First-principles data

At the r2SCAN level, CuScSnSe$_{2}$S [Cmcm] shows an energy offset between the first and second valence bands of 0.19 eV.
At the r2SCAN level, CsK$_{2}$Tl$_{3}$F$_{6}$ [C2/m] shows an energy offset between the first and second valence bands of 0.40 eV.
According to r2SCAN+rVV10, TlAs$_{4}$O$_{6}$I [P6/mmm] has an energy offset between the first and second valence bands of 1.08 eV.
According to r2SCAN, K$_{2}$PtU$_{3}$O$_{12}$ [R$\bar{3}$m] has an energy offset between the first and second valence bands of 0.26 eV.
At the r2SCAN level, Ba$_{2}$LaBiO$_{6}$ [Fm$\bar{3}$m] shows an energy offset between the first and second valence bands of 0.00 eV.
At the r2SCAN+rVV10 level, ordered Rb$_{0.8}$K$_{0.2}$Br [Immm] shows an energy offset between the first and second valence bands of 0.00 eV.
At the r2SCAN+rVV10 level, RbNa$_{2}$ScBr$_{6}$ [R3] shows an energy offset between the first and second valence bands of 0.00 eV.
According to r2SCAN, Rb3Pm2DyO6 [C2/m] has an energy offset between the first and second valence bands of 0.00 eV.
At the r2SCAN+rVV10 level, Rb5AuPoO2 [P4/mmm] shows an energy offset between the first and second valence bands of 0.00 eV.
According to r2SCAN+rVV10, KCaRhCl$_{6}$ [P$\bar{3}$1c] has an energy offset between the first and second valence bands of 0.00 eV.
At the r2SCAN level, FeGeSe [P21/c] shows an energy offset between the first and second valence bands of 0.00 eV.
At the r2SCAN level, Al$_{4}$SnS$_{7}$ [Pc] shows an energy offset between the first and second valence bands of 0.00 eV.
At the r2SCAN level, SrAg$_{2}$O$_{4}$ [I4$_{1}$/a] shows an energy offset between the first and second valence bands of 0.00 eV.
At the r2SCAN level, RbBrO$_{4}$ [Pnma] shows an energy offset between the first and second valence bands of 0.00 eV.
At the r2SCAN+rVV10 level, POCl$_{3}$ [Pnma] shows an energy offset between the first and second valence bands of 0.00 eV.
At the r2SCAN+rVV10 level, Cs$_{5}$InCl$_{6}$ [C2/m] shows an energy offset between the first and second valence bands of 1.28 eV.